compound, symmetry, method, remark, result
Zr3NbTe8, R-3m, r2SCAN+rVV10, -, resistivity times mean free path along worst axis 232 ×10⁻¹⁶ Ω m²
SnPt2Se6, #12, r2SCAN, -, r2SCAN gap without the coupling 0.71 eV
TcHgTl2Cl8, #2, HSE06, -, calculated least direct gap 2.82 eV
GaBa6Br5, #12, r2SCAN+rVV10, -, colour CIELAB (L*) 60; colour CIELAB (a*) 3; colour CIELAB (b*) 23; colour CIELAB (C*) 23
Co2Ca4BaN4, #130, r2SCAN, -, elastic constant (C11) 111 GPa; elastic constant (C12) 46.0 GPa; elastic constant (C13) 43.3 GPa; elastic constant (C33) 155 GPa; elastic constant (C44) 29.5 GPa; elastic constant (C66) 38.0 GPa
OsBaK2O4, #119, r2SCAN, -, electron mass (in the ab plane) 1.1 m_e; electron mass (along c) 2.1 m_e
TlLiSe2, #122, r2SCAN+rVV10, -, distance to the next valence band 0.00 eV
Pt7VCa2P3, #119, r2SCAN, "metallic, and in good metals electrons carry most of the heat", bulk over shear modulus 2.89; longitudinal sound speed 4.47 km/s; transverse sound speed 2.17 km/s; mean sound speed 2.44 km/s; Debye temperature 284 K; minimum lattice thermal conductivity 0.75 W/(m K)
Ga3CrTi4, #139, r2SCAN, -, quadrupole coupling size (Cr) 3.04 MHz; highest NQR line (Cr) 1.52 MHz
TiCoRhGe, F-43m, r2SCAN, -, formation energy -0.63 eV per atom
TiNbO4, P-1, r2SCAN+U, -, energy above hull 0.0 meV/atom; density 5.02 g/cm³
Cd2CaCs3F9, #164, r2SCAN, -, mean electron effective mass 0.53 electron masses